Simulation summary

1. CaYTe2 in P4/nmm: r²SCAN with the coupling to phonons Sommerfeld coefficient γ in r2SCAN 4.77 mJ/(mol K²)